- dicobalt hexacarbonyl tert-butylacetylene adsorbed on bare β-Si3N4(0001), intact molecule, surface coverage 0.67 nm^-2: HSE06-D3//r²SCAN+rVV10 (remark: not checked against measurements; partly dissociated, with a bond stretched by over 18%; the surface is metastable, as it has a lower form; at best metastable, as a reacted form is lower in r2SCAN+rVV10; a bond of the surface opens) binding energy to the surface (negative if bound) -8.38 eV
- SiH3(NiPr2) on bare h-La2O3(0001), intact molecule, surface coverage 0.83 nm^-2: HSE06-D3//r²SCAN+rVV10 (remark: not checked against measurements) binding energy to the surface (negative if bound) -1.59 eV
- H2O on Me-amd-precovered Ru(0001) (3.1 Me-amd/nm²), 1.59 nm² cell, Me-amd: N,N'-dimethylacetamidinate: RPBE//rev-vdW-DF2 (remark: the same calculation in rev-vdW-DF2 missed its lab check on clean surfaces) ΔE_ads (negative for stable adsorption) 0.07 eV
- MoBr4 on the Si-terminated (110) surface of Mo3Si precovered with 17.7 Mo/nm², A = 1.35 nm²: rev-vdW-DF2 (remark: this method missed its lab check on clean surfaces; an adsorbed state may be short-lived; it may split as it lands) ΔE_ads (negative for stable adsorption) -7.42 eV
- Ti(OiPr)4 adsorbed on hydroxylated β-Ga2O3(010), with 5.8 terminal OH and 5.8 bridging OH per nm², coverage 0.49 per nm², intact: HSE06-D3//r²SCAN+rVV10 (remark: not checked against measurements) binding energy to the surface (negative if bound) -1.89 eV
- SiCl4 adsorbed on Si-terminated IrSi(011) (axes b < a < c) precovered with 5.1 F per nm², 1.57 nm² cell: rev-vdW-DF2 (remark: this method missed its lab check on clean surfaces) ΔE_ads (negative for stable adsorption) -0.45 eV, coverage-induced change in adsorption energy from the clean surface (positive if weaker) -0.02 eV
- Al(N(CH3)2)Cl2 adsorbed on Al/Ru-terminated RuAl(110): optB88-vdW//rev-vdW-DF2 (remark: the same calculation in rev-vdW-DF2 missed its lab check) ΔE_ads (negative for stable adsorption) -2.60 eV, ΔE_form, energy zero set by solid Al and CH4, NH3, HCl and H2 gases -3.44 eV
- AlCl3 on the Al/Ir-terminated (110) surface of IrAl at an initial F coverage of 9.8 atoms nm⁻², A = 1.02 nm²: rev-vdW-DF2 (remark: this method missed its lab check on clean surfaces; the surface itself rearranges; the layer rearranges into a lower form than its reference; an adsorbed state may be short-lived; it may split as it lands; the layer has a lower arrangement that the search missed; the search may have missed a lower arrangement of the layer; may include a further rebuilding of the surface) ΔE_ads (negative for stable adsorption) -2.30 eV